DFT results

MgNb2O6 (C2/m) by DFT-PBEsol → Debye temperature (elastic) 460.6 K
InGa2Te2 (R3m) by DFT (r2SCAN) → Debye temperature (elastic) 211.4 K
Cs3BS2O (Pm) by MACE-MPA-0 (machine-learned potential) → Debye temperature (elastic) 82.07 K
Be3Zn5S8 (P3m1) by DFT-PBEsol → Debye temperature (elastic) 429.0 K
Ca2PbTe3 (P-3m1) by DFT-PBEsol → Debye temperature (elastic) 213.5 K
Zr2TiAu (P4/mmm) by DFT-PBEsol → Debye temperature (elastic) 265.2 K
Hf2IrSi2 (Immm) by hybrid DFT (HSE06) → Debye temperature (elastic) 400.0 K
ordered Cd0.25Zn0.75O (P-4m2) by BLYP → Debye temperature (elastic) 321.5 K
TiIrRhIn (I-4m2) by DFT-PBEsol → Debye temperature (elastic) 363.1 K
Hf4PtZn (Cmmm) by DFT-PBEsol → Debye temperature (elastic) 241.5 K
In5NAs3Sb (R3m) by DFT-PBEsol → Debye temperature (elastic) 212.3 K
MgAg2Te2 (P-3m1) by DFT-PBEsol → Debye temperature (elastic) 205.3 K
Ir2NiCuAl4 (Cmmm) by hybrid DFT (HSE06) → Debye temperature (elastic) 424.1 K
Cu2ZnSiSe2Te2 (Fmm2) by DFT-PBEsol → Debye temperature (elastic) 258.0 K
ordered In0.2Al0.8As0.8Sb0.2 (Imm2) by PET-MAD-S 1.6+D3(BJ) (machine-learned potential) → Debye temperature (elastic) 318.3 K
BeZnB (F-43m) by AM05 → Debye temperature (elastic) 679.8 K